| compound | symmetry | case | theory | high-frequency dielectric constant used as input to AMSET |
|---|---|---|---|---|
| Ba1 S2 Sn1 | P2$_{1}$/c, No. 14 | - | perturbation theory (r²SCAN) | 6.5 |
| Mg2CdS3 | Cmc21 | temperature: 600, bands: hse06, carriers: electrons, doping: 19 | perturbation theory (r²SCAN) | 4.2 |
| F5 Li1 Zn2 | C2/c, No. 15 | temperature: 900, bands: hse06, carriers: electrons, doping: 19 | perturbation theory (r²SCAN) | 2.3 |
| Ag2 Ge1 Mg1 Te4 | I$\bar{4}$, No. 82 | - | perturbation theory (r²SCAN) | 9.9 |